acid hydrolysis of the Si-O bond in Si(OH)F2-OH by aqueous H3O⁺, associative pathway, 3 additional explicit waters, etchant concentration 1 mol/L / ωB97M-V/SMD//B3LYP-D4 (remark: this method missed its lab check; probably too high, as the hydronium must stay beside the bond) / electronic energy of the third intermediate (an adduct) with respect to the isolated reactants -22.0 kJ/mol / E_el(TS4, Si–O cleavage) − E_el(separated reactants) -13.3 kJ/mol / E_elec(PC) rel. to isolated reactants -37.6 kJ/mol
amorphous Ta2O5 with 4.7×10¹⁴ OH/cm², reaction HfCp(OMe)3 → Hf(C5H5)(OMe)2* + OMe* (HfCp(OMe)3 = (cyclopentadienyl)trimethoxohafnium), 1.27 nm² periodic slab model / HSE06-D3(BJ)//r2SCAN+rVV10 (remark: not checked against measurements; one patch of a glass that a learned potential made; the slab has a lower form) / reaction energy before product desorption, relative to the separated reactants, with the surface annealed -2.30 eV